Computed values

Q: What does RPBE ΔSCF on r²SCAN+rVV10 geometries give for an N atom (in H3N2; bonded to H and N, and to 2 Ru of the surface) of the adsorbed product of the step N2H4 → NHNH2* + H* (N2H4 dissociates at a bond to H) on clean Ru(0001) (coverage 0.99 per nm²) (remark: the product may have lower forms)?
A: The core-level N 1s binding energy (from the Fermi level, calibrated to one measured line) is 399.27 eV.

Task: estimate the LAK on r²SCAN geometries result for a Ga atom (bonded to 4 O; 3.69 Å from the defect) at an O vacancy holding one H (charge +1; as H on metal; the missing O was bonded to 3 Ga; nearest metals Ga at 1.8 Å, Ga at 2.0 Å, Ga at 2.3 Å, Ga at 3.1 Å and Ga at 3.2 Å) in non-crystalline Ga<sub>2</sub>O<sub>3</sub> (remark: such values missed their lab check; a learned potential made the glass).
Answer: quadrupole coupling C_Q of ⁷¹Ga -16.5 MHz

Q: What does DFT-PBEsol give for the band of the C-C stretch of CH bonded to two C (mixed with the bend of CH bonded to two C; the 2nd highest in wavenumber of 4 such; one mode per cell) at the reacting site after the step O-H* + SiPh(OMe)3 → O-SiPh(OMe)2* + MeOH on amorphous SiO<sub>2</sub> surface carrying 4.1 × 10¹⁴ OH/cm² (1.5 nm² cell) (remark: not checked against measurements; one small patch, and a learned potential made the glass; the product may have lower forms)?
A: The infrared intensity (per cell, field normal to the surface) is 0.0 km/mol.

Q: What does RPBE-D3//r²SCAN+rVV10 give for Mo(CO)6 on clean α-MoO3(010) (non-dissociative adsorption, θ = 0.77 nm⁻²) (remark: not checked against measurements)?
A: The adsorption energy (negative if bound) is -0.35 eV.

Q: What does r²SCAN + T-matrix and Boltzmann transport give for N on O's site in rutile SnO2 (P42/mnm) (charge -1, no free-carrier scattering, averaged over directions) (remark: this method missed its lab check on dopants that give free carriers; the defect's scattering is probably a little low)?
A: The lattice thermal conductivity at 300 K (1e17 defects/cm³) is 47.1 W/(m K), the lattice thermal conductivity at 300 K (1e18 defects/cm³) is 47.1 W/(m K), the lattice thermal conductivity at 300 K (1e19 defects/cm³) is 46.8 W/(m K), the lattice thermal conductivity at 300 K (1e20 defects/cm³) is 44.6 W/(m K) and the lattice thermal conductivity at 300 K (1e21 defects/cm³) is 33.5 W/(m K).

Task: estimate the HSE06 ΔSCF on r²SCAN+rVV10 geometries result for a surface Si atom (bonded to 3 N, and to O of the adsorbate; 0.2 Å below the adsorbate-free surface's top heavy atom) beside reacted H2O (split into OH (on Si) and H (on N)) on pristine β-Si<sub>3</sub>N<sub>4</sub>(0001) (coverage 0.67 per nm²) (remark: its lab check passed, but had no case like this; the surface is metastable, as it has a lower form; other products may be lower).
Answer: core-level Si 2p3/2 binding energy (from the vacuum level of the adsorbate-free surface, calibrated to one measured line) 107.24 eV and core-level Si 2p3/2 binding-energy shift (relative to the substrate's own line) 0.43 eV

Q: What does DD-PBE0 give for the O-site N dopant in amorphous InGaZnO (In/Ga/Zn = 2/1/2) (at an O site originally bonded to Ga at 1.82 Å, In at 2.17 Å, In at 2.27 Å, In at 2.31 Å) (remark: a learned potential made the glass; not checked against measurements, and a related check on crystals missed; one site in one model)?
A: The transition level below conduction band (+1/-1) is 1.49 eV and the transition level above valence band (+1/-1) is 1.66 eV.

Q: What does DD-PBE0 give for an interstitial O<sub>2</sub> molecule in a-InZnO with In:Zn = 1:1 (at a site beside a void where it rests at charge 0 as a triplet O2 molecule, with O bonded to In at 2.60 Å, and O bonded to Zn at 2.29 Å, Zn at 2.40 Å) (remark: a learned potential made the glass; not checked against measurements, and a related check on crystals missed; one site in one model)?
A: The transition level below conduction band (0/-2) is 0.75 eV.

Q: What does ωB97X-D3(BJ) give for gaseous BFCl2 (name: dichlorofluoroborane)?
A: The B-F distance is 1.316 Å, the B-Cl distance (center to ligand) is 1.741 Å, the Cl-B-Cl angle is 121 degrees and the Cl-B-F angle is 119 degrees.

Q: What does B2GP-PLYP-D3(BJ)//ωB97X-D3(BJ) give for the vapor-phase elimination of atomic I from SnHI<sub>2</sub> to give SnHI (remark: not checked against measurements)?
A: The bond dissociation energy at 0 K is 1.38 eV.

Q: What does ωB97M-V//ωB97X-D3(BJ) give for gaseous AgO⁺ (cation of: silver monoxide)?
A: The ground-state spin multiplicity is 3.

Task: estimate the rev-vdW-DF2 result for CH<sub>2</sub>NH adsorbed on the Co/Si termination of CoSi<sub>2</sub>(110).
Answer: shortest bond from adsorbate C to surface Si 1.94 Å, shortest bond from adsorbate N to surface Si 1.73 Å, C-H bond length within the adsorbate 1.11 Å, C-N bond length within the adsorbate 1.45 Å and N-H bond length within the adsorbate 1.02 Å

Task: estimate the r²SCAN+rVV10 result for initially bare rutile TiO2(110), after adsorbing 1.7 HBr per nm² (1.15 nm² cell) (remark: sensitive to the slab's thickness).
Answer: shift of the vacuum level from the unmodified surface (against the potential deep in the slab) 0.28 eV

Q: What does DFT (LDA) give for B3-type AlN with In at 33.3% cation-site occupancy (stress-free, one quasi-random Al32In16N48 cell) (remark: not checked against measurements)?
A: The lattice constant a is 4.534 Å.

Task: estimate the r²SCAN-D4/SMD//B3LYP-D4 result for OH⁻ attack on SiH(SiH<sub>3</sub>)<sub>2</sub>-H (a cluster representing silicon) with Si–H cleavage in water (6 further explicit waters, etchant at 1 mol/L, associative path) (remark: this method missed its lab check).
Answer: Gibbs energy barrier at 25 °C (largest rise from the reactants or any minimum reached first) 60.3 kJ/mol and log10 of the Eyring rate per bond in s⁻¹ (25 °C, 1 mol/L of etchant) 2.2

Task: estimate the harmonic transition-state theory on RPBE//rev-vdW-DF2 result for the loss of one Cl atom from adsorbed Al(CH<sub>3</sub>)Cl to the W(110) surface, leaving Al(CH<sub>3</sub>)* and Cl*.
Answer: log10 of the backward rate constant in s⁻¹ (300 °C, per site at unit coverages) 8.8

Q: What does scalar-relativistic Hartree-Fock give for the isolated neutral Zn–I diatomic system (lowest electronic state found, classical scattering by the repulsive part of the potential, by centre-of-mass energy) (remark: not checked against measurements)?
A: The momentum-transfer cross section (at 100 eV) is 4.56 Å², the momentum-transfer cross section (at 300 eV) is 2.90 Å², the momentum-transfer cross section (at 1000 eV) is 1.63 Å² and the momentum-transfer cross section (at 3000 eV) is 0.850 Å².

Task: estimate the binary-encounter-Bethe (BEB) theory on Hartree-Fock orbitals with an ωB97M-V threshold result for gaseous Y(EtCp) (name: (ethylcyclopentadienyl)yttrium) (remark: not checked against measurements; Hartree-Fock's electronic state may differ from DFT's; a ground state's spin is unsure).
Answer: peak total electron-impact ionization cross section 21.8 Å² and electron energy at the peak of the ionization cross section 64 eV

Task: estimate the DFT (r2SCAN) result for N on an interstitial site at the deformation-type I2 stacking fault on (0001) in Ti (P6<sub>3</sub>/mmc) (remark: not checked against measurements).
Answer: segregation energy (on the lowest site in the fault, negative if bound) -0.106 eV

Q: What does hybrid DFT (HSE06) give for the Cl dopant at the O site of amorphous In-Ga-O with cation ratio In:Ga = 1:1 (at an O site originally bonded to Ga at 1.85 Å, Ga at 1.88 Å, Ga at 2.04 Å) (remark: a learned potential made the glass; not checked against measurements; one site in one model; the ion has left its site, so it's more like an interstitial near a neutral vacancy; includes a lasting rearrangement of the glass)?
A: The transition level below conduction band (+1/-1) is -0.89 eV.

Q: What does TASK on r²SCAN+rVV10 geometries give for a zero-bias MIM junction of FE HfO<sub>2</sub>(001) (Pca2_1) with Ir(111) on both sides (8 cation planes thick, fcc Ir strained to fit the film, abrupt single-domain model, polarization counted from cubic fluorite) (remark: the same calculation in r2SCAN+rVV10 missed its lab check; the electrode is strained by up to 6.4%; includes any change in the interface's bonding)?
A: The change in the electron barrier on polarization switching (pointing away from the electrode minus toward it) is -0.09 eV.

Task: estimate the DFT-PBEsol result for aluminum atoms randomly occupying rhenium lattice sites in AlRe<sub>2</sub> (I4/mmm) (6.2 per 100 lattice sites, or 9% of the Re sites).
Answer: density of states at the Fermi level 0.47 states/(eV atom)

Q: What does scalar-relativistic r²SCAN give for the isolated neutral Ne–Tc diatomic system (lowest electronic state found, the interaction energy over the bare nuclei's repulsion) (remark: not checked against measurements)?
A: The screening function (0.2 Å apart) is 0.263, the screening function (0.25 Å apart) is 0.204, the screening function (0.3 Å apart) is 0.159, the screening function (0.35 Å apart) is 0.127, the screening function (0.4 Å apart) is 0.103 and the screening function (0.45 Å apart) is 0.0851.

Task: estimate the PBE0-D3(BJ)//ωB97X-D3(BJ) result for gaseous MnS⁺ (quintet, cation of: manganese monosulfide).
Answer: electronic energy of the septet relative to the quintet 0.31 eV

Task: estimate the transition-state theory on optB88-vdW//r²SCAN+rVV10 result for tetrakis(tert-butoxo)hafnium adsorbed on a full inhibitor layer of pyridine (bound by pyridine → C5H4N* + ½ H2; 4.7 per nm²) on bare Cu(111) (1.48 nm² cell, gas at 10 Pa) (remark: not checked against measurements; with estimated vibrations).
Answer: log10 of the equilibrium fractional coverage by the intact molecule, ignoring reactions (250 °C) -6.6

Task: estimate the rev-vdW-DF2 result for the reaction chain-C6* → 2 CCC* on Al-terminated θ-CuAl2(001) (chain-C6: a chain of bare carbon atoms) (remark: a much lower path may exist).
Answer: C-C distance in the transition state (breaking bond) 2.08 Å, magnitude of the transition state's imaginary frequency (rigid slab) 414 cm-1, net Bader charge on the adsorbate in the transition state -5.37 e and zero-point correction to the forward barrier -0.05 eV

Task: estimate the PBE0-D3(BJ)//ωB97X-D3(BJ) result for the gas-phase dissociative electron attachment e⁻ + ZrCpH3 → ZrH3⁻ + Cp (remark: not checked against measurements; a ground state's spin is unsure).
Answer: thermochemical threshold energy at 0 K 3.84 eV

Task: estimate the scalar-relativistic r²SCAN result for a pair of neutral Be atoms in vacuum (lowest electronic state found, spin-unrestricted).
Answer: net number of unpaired spins (0.25 Å apart) 2, net number of unpaired spins (0.3 Å apart) 2, net number of unpaired spins (0.35 Å apart) 2, net number of unpaired spins (0.4 Å apart) 2, net number of unpaired spins (0.45 Å apart) 2 and net number of unpaired spins (0.5 Å apart) 2

Task: estimate the DFT (r2SCAN) result for polar orthorhombic (Pca21) Hf0.5Zr0.5O2 with In on 3.12% of the cation sites and Ta on 3.12% of the cation sites (stress-free, one quasi-random Hf15Zr15InTaO64 cell) (remark: not checked against measurements).
Answer: mean optical permittivity 4.89

Task: estimate the PW6B95-D3(BJ)//ωB97X-D3(BJ) result for GaF<sub>3</sub> + CH<sub>3</sub>OH → Ga(CH<sub>3</sub>O)F<sub>2</sub> + HF (gas-phase protonolysis).
Answer: reaction enthalpy at 298 K 18.9 kJ/mol

Q: What does PBE0-D3(BJ)//ωB97X-D3(BJ) give for the SiN + H⁺ + 2e⁻ channel in the electron ionization of gas-phase HNSi (parent molecule: iminosilylene) (remark: not checked against measurements)?
A: The thermochemical threshold energy at 0 K is 18.96 eV.

Q: What does rev-vdW-DF2 give for SiH<sub>3</sub>Cl_ad on the Si termination of tetragonal MoSi<sub>2</sub>(112) already bearing Mo adatoms at an areal density of 19.4 nm⁻² (1.24 nm² cell) (remark: this method missed its lab check on clean surfaces; an adsorbed state may be short-lived; it may split as it lands; it binds differently on the clean surface)?
A: The change in adsorption energy from the clean surface (positive if weaker) is -0.58 eV.